DFT results

We ran r²SCAN on cubic LiF (lithium fluoride) (space group Fm$\bar{3}$m) (in tension along [100], other stresses relaxed) (remark: past the first instability in r2SCAN) and found that its stiffness of the softest long-wavelength acoustic wave (at 10% tensile strain) is 21.3 GPa and its stiffness of the softest long-wavelength acoustic wave (at 15% tensile strain) is 5.5 GPa. We ran r²SCAN on KTaO3 (space group Pm-3m) (cubic perovskite structure, in shear on (001) along [110], other stresses relaxed) and found that its stiffness of the softest long-wavelength acoustic wave (at 3.5% shear strain) is 106.0 GPa. When TaC (space group Fm-3m) (in tension along [110], other stresses relaxed) is calculated with r²SCAN (remark: past the first instability in r2SCAN), the stiffness of the softest long-wavelength acoustic wave (at 10% tensile strain) is 131.4 GPa, the stiffness of the softest long-wavelength acoustic wave (at 12.5% tensile strain) is 113.4 GPa, the stiffness of the softest long-wavelength acoustic wave (at 20% tensile strain) is 32.7 GPa and the stiffness of the softest long-wavelength acoustic wave (at 30% tensile strain) is -15.3 GPa. We ran r²SCAN on tetragonal NbAl$_{3}$ (niobium trialuminide) (space group I4/mmm) (D022 structure, in biaxial tension in (100), equal strains in the plane, free along its normal) and found that its stiffness of the softest long-wavelength acoustic wave (at 6% biaxial strain) is 56.0 GPa and its stiffness of the softest long-wavelength acoustic wave (at 8% biaxial strain) is 41.7 GPa. We ran r²SCAN on cubic Ru (ruthenium) (space group Fm$\bar{3}$m) (under a constant hydrostatic tension of 2 GPa, in tension along [100], other stresses relaxed, stress and strain counted from the hydrostatic state) (remark: past the first instability in r2SCAN) and found that its stiffness of the softest long-wavelength acoustic wave (at 7.5% tensile strain) is 121.1 GPa, its stiffness of the softest long-wavelength acoustic wave (at 12.5% tensile strain) is 112.4 GPa and its stiffness of the softest long-wavelength acoustic wave (at 20% tensile strain) is 39.9 GPa. When NiAl3 (space group Pnma) (cementite-type structure, axes c < a < b, in tension along [001], other stresses relaxed) is calculated with r²SCAN, the stiffness of the softest long-wavelength acoustic wave (at 13.8% tensile strain) is 17.2 GPa. We ran r²SCAN on rhombohedral LiNbO$_{3}$ (lithium niobate) (space group R3c) (LiNbO3-type structure, in biaxial tension in (11-20), equal strains in the plane, free along its normal) and found that its stiffness of the softest long-wavelength acoustic wave (at 4% biaxial strain) is 23.0 GPa and its stiffness of the softest long-wavelength acoustic wave (at 6% biaxial strain) is 1.6 GPa. When hexagonal MoSi$_{2}$ (molybdenum disilicide) (space group P6$_{2}$22) (C40 structure, in tension along [0001], other stresses relaxed) is calculated with r²SCAN (remark: treated as a metal, though r2SCAN gives it a small gap; past the first instability in r2SCAN), the stiffness of the softest long-wavelength acoustic wave (at 15% tensile strain) is 73.9 GPa and the stiffness of the softest long-wavelength acoustic wave (at 22.5% tensile strain) is 34.4 GPa.